DFT results

When an isolated sheet of SiBiTe₃ is calculated with v2-sregTM, the electron affinity (EA) is 3.92 eV.

We ran GGA-PBEsol on Cu₈Ni₄In₃Sn [I4mm, no. 107] and found that its atomic volume is 13.2 A^3/atom.

We ran r²SCAN on a (111)-oriented surface of Rb₂TaCl₆ [Fm3̄m, no. 225] (film 23.0 angstroms in thickness) and found that its mean nearest-neighbour (NN) spacing is 2.654 Å, its film thickness (nucleus to nucleus) is 20.27 Å and its minimum interatomic distance is 2.401 Å.

When a slab model of the (101̄0) surface of CoNiGe (thickness: approx. 11 Å, indexing: ordered cell, substitution: Ru for outermost Co) is calculated with BEEF-vdW, the average DOS within approximately ±0.2 eV of the Fermi level is 1.004 states/eV per atom, the spin polarisation near the Fermi level is -23.39 % and the maximum local spin moment is 0.872 μB.